formula  symmetry  method  result
La3PdAu2Hg2In  Amm2  r2SCAN meta-GGA  electrons per atom (filled shells, La 5d) 2.3; band centre from the Fermi level (filled shells, La 5d) -2.38 eV; electrons per atom (filled shells, La 4f) 0.2; band centre from the Fermi level (filled shells, La 4f) -1.85 eV; electrons per atom (filled shells, Pd 4d) 9.4; band centre from the Fermi level (filled shells, Pd 4d) -2.92 eV
Zr$_3$PdGa$_3$  C2/m  r2SCAN meta-GGA  electrons per atom (filled shells, Zr 4d) 2.9; band centre from the Fermi level (filled shells, Zr 4d) -1.66 eV; electrons per atom (filled shells, Pd 4d) 9.2; band centre from the Fermi level (filled shells, Pd 4d) -3.72 eV; electrons per atom (filled shells, Ga 4s) 1.1; band centre from the Fermi level (filled shells, Ga 4s) -6.69 eV
CsTl(SO$_4$)$_2$  P$\bar{3}$  r2SCAN meta-GGA  electrons per atom (filled shells, Cs 5p) 6.0; band centre from the valence band top (filled shells, Cs 5p) -5.28 eV; electrons per atom (filled shells, Tl 6s) 0.7; band centre from the valence band top (filled shells, Tl 6s) -6.48 eV; electrons per atom (filled shells, Tl 6p) 0.7; band centre from the valence band top (filled shells, Tl 6p) -5.47 eV
AgTaNbS$_4$  P3m1  r2SCAN+rVV10  electrons per atom (filled shells, Ag 4d) 9.8; band centre from the Fermi level (filled shells, Ag 4d) -4.55 eV; electrons per atom (filled shells, Ta 5d) 3.9; electrons per atom (filled shells, Nb 4d) 4.1; electrons per atom (filled shells, S 3p) 4.5; band centre from the Fermi level (filled shells, S 3p) -3.83 eV
CoIrCuGe  F$\bar{4}$3m  r2SCAN meta-GGA  electrons per atom (filled shells, Co 3d) 7.9; band centre from the Fermi level (filled shells, Co 3d) -2.29 eV; electrons per atom (filled shells, Ir 5d) 8.2; band centre from the Fermi level (filled shells, Ir 5d) -3.47 eV; electrons per atom (filled shells, Cu 3d) 9.7; band centre from the Fermi level (filled shells, Cu 3d) -3.19 eV
C14H8N6Ni2  C2/c  r2SCAN+rVV10  electrons per atom (filled shells, H 1s) 0.7; band centre from the valence band top (filled shells, H 1s) -6.12 eV
BaRh$_{12}$Si$_6$  R$\bar{3}$m  r2SCAN meta-GGA  electrons per atom (filled shells, Ba 5p) 6.0; band centre from the Fermi level (filled shells, Ba 5p) -13.14 eV; electrons per atom (filled shells, Rh 4d) 8.4; band centre from the Fermi level (filled shells, Rh 4d) -2.80 eV; electrons per atom (filled shells, Si 3p) 2.6; band centre from the Fermi level (filled shells, Si 3p) -4.39 eV
Rb$_2$KNp$_2$O$_7$  P$\bar{1}$  r2SCAN+U  electrons per atom (filled shells, Np 5f) 3.6; band centre from the valence band top (filled shells, Np 5f) -1.97 eV; electrons per atom (filled shells, O 2p) 4.7; band centre from the valence band top (filled shells, O 2p) -2.83 eV
Ag$_2$MoO$_5$  C2/c  r2SCAN meta-GGA  electrons per atom (filled shells, Ag 4d) 9.4; band centre from the valence band top (filled shells, Ag 4d) -3.39 eV; electrons per atom (filled shells, Mo 4d) 3.5; band centre from the valence band top (filled shells, Mo 4d) -5.06 eV; electrons per atom (filled shells, O 2p) 4.8; band centre from the valence band top (filled shells, O 2p) -3.61 eV
YNiSiN  P4/nmm  r2SCAN meta-GGA  electrons per atom (filled shells, N 2p) 4.2; band centre from the Fermi level (filled shells, N 2p) -4.48 eV
Ba$_2$BiCoO$_6$  I4/mmm  r2SCAN+U  electrons per atom (filled shells, Ba 5p) 5.9; band centre from the valence band top (filled shells, Ba 5p) -10.87 eV; electrons per atom (filled shells, Bi 6s) 1.0; band centre from the valence band top (filled shells, Bi 6s) -9.46 eV; electrons per atom (filled shells, Bi 6p) 1.1; band centre from the valence band top (filled shells, Bi 6p) -4.58 eV
Sr$_5$Cr$_2$N$_7$  P$\bar{1}$  r2SCAN meta-GGA  electrons per atom (filled shells, Cr 3d) 4.3; band centre from the valence band top (filled shells, Cr 3d) -3.80 eV; electrons per atom (filled shells, N 2p) 4.3; band centre from the valence band top (filled shells, N 2p) -2.78 eV